| formula | symmetry | method | result |
|---|---|---|---|
| Li2TiBr6 | R-3 | r2SCAN with spin-orbit coupling | proportion of Rashba-type spin texture at the CB edge calculated with r²SCAN 0.00 %; valley splitting Δ_v of the valence band edge at the r²SCAN level 0.000 meV |
| LiGa3As2Te2 | P-4m2 | r2SCAN with spin-orbit coupling | proportion of Rashba-type spin texture at the CB edge calculated with r²SCAN 97 %; single-axis share of the spin texture at the conduction band minimum in r²SCAN 67 %; overall uniaxial spin fraction at the conduction band minimum in r²SCAN 50 %; valley splitting Δ_v of the valence band edge at the r²SCAN level 0.000 meV |